compound & symmetry & system & functional & result & experiment \\
\hline
Ti$_{5}$V$_{4}$Fe$_{15}$Si$_{8}$ & No. 216 & - & r²SCAN & volume 11.4 A^3/atom & - \\
rock-salt LaP & No. 225 & - & r2SCAN+rVV10 & mass per unit volume 5.09 g/cm3; E$_{coh}$ per atom 5.71 eV/atom; total DOS at the Fermi energy 0.016 per eV per atom & density = 5.18 g/cm³ (cubic), cohesive energy = 1050 kJ/mol (heats of formation) \\
BaPdS$_{2}$ & No. 63 & - & AMSET without the carriers' screening of phonons (r2SCAN's bands fitted to HSE06's, with spin-orbit coupling) & relative contribution of polar optical phonons to electron scattering in the pure crystal at 600 K 98 %; best-to-worst-axis S²σ ratio at 600 K from AMSET, at the electron concentration that maximizes the best-axis S²σ 15.1; peak n-type thermoelectric power factor S²σ at 600 K along the most favorable axis, from AMSET 13.2 μW/(cm K²); electrical conductivity at an electron concentration of 10¹⁹ cm⁻³ and 600 K (AMSET) 13 S/cm; electron mobility at n = 10¹⁹ cm⁻³ and 600 K (AMSET) 8 cm² V⁻¹ s⁻¹ & - \\
PbSn$_{3}$Se$_{4}$ & No. 11 & temperature: 900, bands: hse06, doping: 19 & r2SCAN's bands fitted to HSE06's (with spin-orbit coupling) & signed HSE06+SOC energy gap of the underlying bands (negative = overlap) 1.01 eV & - \\
Zn2BeSe3 & Cmc21 & carriers: electrons & full matrix elements in PBEsol, on HSE06's bands & μ$_{e}$ from full e–ph matrix elements 610 cm² V⁻¹ s⁻¹ & - \\
TlYO$_{3}$ & No. 165 & - & r²SCAN & volume 14.9 A^3/atom & - \\
GdMo$_{5}$O$_{8}$ & No. 14 & - & r2SCAN+U & ΔH$_{f}$ -1.99 eV/atom & - \\
Mg$_{2}$AlTaN$_{4}$ & No. 7 & (0 1 0) slab & r²SCAN & surface energy per unit area 1.57 J/m² & - \\
CuZn$_{2}$GaTe$_{4}$ & No. 121 & (1 0 1) slab & r²SCAN & surface energy per unit area 0.44 J/m² & - \\
ordered BeTe$_{0.5}$Se$_{0.5}$ & No. 115 & - & r²SCAN & ε$_{elec}$ from r2SCAN 6.28 & - \\
Pt$_{5}$Zn$_{4}$Ga & No. 47 & (1 0 0) slab & r²SCAN & surface energy per unit area 1.39 J/m² & - \\
YAgZnTe3 & R3m & - & r²SCAN & modulus of elasticity in shear 19 GPa; modulus of elasticity in tension 50 GPa & - \\
CaV$_{4}$O$_{10}$ & No. 25 & - & r2SCAN+U & ΔH$_{f}$ -2.56 eV/atom & - \\
MgNb$_{3}$O$_{8}$ & No. 1 & - & HSE & calculated band gap 0.73 eV & - \\
ScInO & R-3m & (10-11) surface & r²SCAN & work function φ 3.59 eV & - \\
Dy3MgThS7 & Cm & - & PBEsol, from the Fermi surface & mean plasma frequency 1.71 eV & - \\
HfTaC & No. 156 & - & r²SCAN & mass per unit volume 13.79 g/cm3; energy above the lowest-energy combination of other phases 78 meV/atom; E$_{coh}$ per atom 7.99 eV/atom; total DOS at the Fermi energy 0.77 per eV per atom & - \\
Ba2Sr2Ga5AlO12Te & C2 & - & r²SCAN & volume 19.8 A^3/atom & - \\
K2Ti5O11 & C2/m & - & r2SCAN+U & modulus of elasticity in shear 32 GPa; modulus of elasticity in tension 81 GPa & - \\
Ba$_{3}$MoN$_{4}$ & No. 114 & - & r²SCAN & volume 19.9 A^3/atom & - \\
CaNiAl4As2 & R-3m & - & r²SCAN & bulk modulus B 78 GPa & - \\
NbIn$_{4}$ & No. 229 & start: r²SCAN & G₀W₀@r2SCAN & inelastic lifetime τ of 2 eV electrons in the G0W0 approximation 7.8 fs; electron λ$_{inel}$ (2 eV, G₀W₀) 3.1 nm; G0W0 quasiparticle lifetime of holes 2 eV below the Fermi level 2.4 fs; hot-hole inelastic mean free path λ$_{h}$ at 2 eV from one-shot GW 1.6 nm; electron λ$_{inel}$ (5 eV, G₀W₀) 1.4 nm & - \\
TiRu2Te & Fm-3m & - & r²SCAN & ΔH$_{f}$ -0.15 eV/atom & - \\
HfTaNbON$_{4}$ & No. 36 & - & r²SCAN & net magnetization 0.00 μB per atom & - \\